Simulation summary

## chalcopyrite MgSiP2 (I-42d)
r²SCAN results
formation energy: -0.53 eV per atom

## trigonal Ta$_6$CN$_2$ (No. 162)
r²SCAN results
bulk modulus: 296 GPa

## orthorhombic MgAl$_2$SiN$_4$ (No. 31)
r²SCAN results
density: 3.22 g/cm³
energy above competing phases: 4 meV/atom
cohesive energy: 5.59 eV/atom

## orthorhombic Ta$_2$W$_2$Co$_2$PbSn (No. 63)
r²SCAN results
largest atomic moment: 1.33 μB
magnetisation: 0.00 T
size of the spin polarisation at Fermi level: 0.00 %
lead of parallel spins over the best other order: -4.3 meV per magnetic atom

## TiC (P63/mmc)
r²SCAN results
density: 4.81 g/cm³
energy above competing phases: 151 meV/atom
cohesive energy: 6.98 eV/atom
states at Fermi level: 0.21 per eV per atom
experiment: TiC (B1, Fm-3m): cohesive energy 1370 kJ/mol; TiC (fcc, Fm-3m): density 4.93 g/cm³

## rhombohedral LiCa$_3$NiO$_6$ (No. 167)
r²SCAN results
formation energy: -2.32 eV per atom

## Lu6Mg5Ge5O24 (I-42d), (101) surface
r²SCAN results
remark: may be polar
surface energy: 1.67 J/m²

## orthorhombic Ni$_6$Ge$_3$Sb (No. 38)
r²SCAN results
magnetic moment: 0.00 μB per atom

## monoclinic Ag$_4$Hg$_4$V$_3$O$_{12}$(AsO$_4$) (No. 5)
HSE06 results
calculated band gap: 2.51 eV

## orthorhombic Be$_2$SiS$_2$Cl$_4$ (No. 72), (100) facet
r²SCAN results
ionization energy: 6.53 eV

## orthorhombic Cs$_2$CrO$_4$ (cesium chromate) (No. 62), (001) facet, spin-restricted
r²SCAN results
ionization energy: 5.36 eV

## orthorhombic Li$_2$GeSe$_3$ (No. 36)
r2SCAN+rVV10, without spin-orbit coupling, averaged at 300 K, over all directions results
mean hole mass: 0.76 mₑ

## orthorhombic BaThAlP$_3$ (No. 62)
r2SCANh results
magnetic moment: 0.00 μB per atom

## B2 rubidium hydride, face: (1 1 1)
r2SCAN+rVV10 results
surface energy of the lowest termination of (111): 0.32 J/m²

## trigonal CsAgIn$_2$O$_4$ (No. 164)
r2SCANh results
calculated least direct gap: 3.07 eV
calculated band gap with spin-orbit coupling: 2.11 eV
density: 7.03 g/cm³
energy above competing phases: 54 meV/atom

## triclinic Pb$_3$LaMo$_4$O$_{15}$N (No. 1)
HSE06 results
calculated band gap: 3.29 eV

## tetragonal Be$_4$P$_2$BrCl (No. 121)
r2SCAN+rVV10 results
magnetic moment: 0.00 μB per atom

## rhombohedral SrLa$_2$O$_3$S (No. 160)
r²SCAN results
bulk modulus: 96 GPa

## trigonal Na$_2$Ba$_5$Pt$_4$Zn$_4$C$_{12}$ (No. 164), spin-restricted
r2SCAN+rVV10 results
calculated band gap: 0.00 eV

## orthorhombic Sn$_{12}$Ge$_{11}$OsO$_{48}$ (No. 65)
B3LYP results
volume: 11.0 Å³ per atom

## orthorhombic Sc$_2$Zr$_3$In$_{10}$Pb$_5$ (No. 22)
r²SCAN results
volume: 23.9 Å³ per atom

## hexagonal LiYMgTe$_3$ (No. 182)
HSE06 results
calculated band gap: 2.00 eV

## AgVO2(OH)2 (C2/c), (001) surface
r2SCAN+rVV10 results
ionization energy: 5.66 eV

## hexagonal TmNb$_3$MoS$_8$ (No. 194), (0001) facet
RPBE results
adsorption energy of whole CO2 in RPBE: -0.87 eV

## Ba3AlO3NHF (P212121)
r2SCAN+rVV10 results
formation energy: -2.69 eV per atom

## monoclinic Cs$_6$GaSb$_3$ (No. 11)
r2SCAN+rVV10 results
shear modulus: 9 GPa
Young's modulus: 23 GPa

## rhombohedral Mg$_6$B$_{14}$O$_{26}$(SO$_4$) (No. 146)
GGA-PBEsol results
shear modulus: 93 GPa
Young's modulus: 230 GPa

## monoclinic LiRh$_3$O$_6$ (No. 8)
r²SCAN results
bulk modulus: 153 GPa

## orthorhombic LuScO$_3$ (lutetium scandate) (No. 62)
r²SCAN results
shear modulus: 88.6 GPa
Young's modulus: 229 GPa

## orthorhombic LiMg$_3$InO$_5$ (No. 63)
HSEsol results
calculated band gap: 4.36 eV

## beta-yttrium disilicate (No. 12)
HSE06 results
calculated least direct gap: 6.59 eV

## tetragonal Lu$_2$P$_3$N$_7$ (No. 113)
HSEsol results
volume: 10.8 Å³ per atom